Computed values

1. ZnAg$_{2}$GeTe$_{4}$ (I-4, tetragonal): r2SCAN+rVV10 occupation n_4p per Ge atom 2.4, occupation n_5s per Te atom 1.8, normalized first moment of the occupied Te 5s projected density of states about the VBM -11.47 eV, occupation n_5p per Te atom 4.6, normalized first moment of the occupied Te 5p projected density of states about the VBM -2.86 eV
2. OsYb$_{2}$LiO$_{6}$ (P2$_{1}$/c, monoclinic): r2SCAN occupation n_5d per Yb atom 1.1, normalized first moment of the occupied Yb 5d projected density of states about the VBM -4.33 eV, occupation n_4f per Yb atom 13.2, normalized first moment of the occupied Yb 4f projected density of states about the VBM -1.68 eV, occupation n_5d per Os atom 5.2, normalized first moment of the occupied Os 5d projected density of states about the VBM -4.75 eV
3. Rh$_{3}$Mg$_{3}$Sc (Cmmm, orthorhombic): r2SCAN occupation n_3d per Sc atom 1.8, occupied Sc 3d band centre relative to E$_{F}$ -2.34 eV, occupation n_4d per Rh atom 8.8, occupied Rh 4d band centre relative to E$_{F}$ -2.18 eV
4. InP$_{5}$ (Pmc2$_{1}$, orthorhombic): r2SCAN+rVV10 occupation n_5s per In atom 1.7, normalized first moment of the occupied In 5s projected density of states about the VBM -3.49 eV, occupation n_5p per In atom 1.3, normalized first moment of the occupied In 5p projected density of states about the VBM -4.26 eV, occupation n_3p per P atom 3.3, normalized first moment of the occupied P 3p projected density of states about the VBM -4.57 eV
5. Ga$_{5}$Ir$_{4}$Ni (P4/mmm, tetragonal): r2SCAN occupation n_4p per Ga atom 2.2, occupied Ga 4p band centre relative to E$_{F}$ -5.44 eV
6. C$_{14}$H$_{16}$Cl$_{2}$N$_{2}$O$_{6}$ (P-1, triclinic): r2SCAN+rVV10 occupation n_2p per N atom 3.6, normalized first moment of the occupied N 2p projected density of states about the VBM -5.37 eV, occupation n_3p per Cl atom 5.0, normalized first moment of the occupied Cl 3p projected density of states about the VBM -3.33 eV
7. Cs$_{2}$ZnRuC$_{6}$N$_{6}$ (Fm-3m, cubic): r2SCAN occupation n_5p per Cs atom 6.0, normalized first moment of the occupied Cs 5p projected density of states about the VBM -7.62 eV, occupation n_3d per Zn atom 9.9, normalized first moment of the occupied Zn 3d projected density of states about the VBM -4.42 eV, occupation n_4d per Ru atom 7.0, normalized first moment of the occupied Ru 4d projected density of states about the VBM -2.07 eV
8. Fe$_{2}$TaSc (P4/mmm, tetragonal): r2SCAN occupation n_3d per Sc atom 2.0, occupied Sc 3d band centre relative to E$_{F}$ -1.82 eV, occupation n_5d per Ta atom 4.1, occupied Ta 5d band centre relative to E$_{F}$ -2.81 eV, occupation n_3d per Fe atom 7.0, occupied Fe 3d band centre relative to E$_{F}$ -1.67 eV